| Compound | Symmetry | Case | Theory | Remark | Result |
|---|---|---|---|---|---|
| HfO2 | Pca21 | Al on Hf's site, charge 0, spin 1/2, about C1 symmetry, nucleus: Al with 6 O at 1.91 to 2.01 Å, part of the defect, 1.97 Å from the atom with the most spin | HSE06 | a lower, rearranged state exists; the electron may be partly the host's own; the isotropic part lacks core polarization | isotropic ²⁷Al hyperfine coupling a -24.7 MHz; axial ²⁷Al hyperfine coupling b (A∥ = a + 2b) 0.93 MHz |
| Ge (Fd-3m) with B on 3.12% of the Ge sites (1.4×10²¹ cm⁻³) | - | periodic array of neutral dopants, at the undoped r2SCAN lattice, no spin-orbit coupling, conduction band edge taken at L | LAK on r2SCAN geometries | not checked against measurements | shift of the valence band edge on doping (aligned at the host's cores) 0.106 eV; spectral weight kept by the valence band edge 98 %; share of the valence band edge on B 2.7 %; shift of the conduction band edge on doping (aligned at the host's cores) 0.039 eV; spectral weight kept by the conduction band edge 97 %; share of the conduction band edge on B 2.1 % |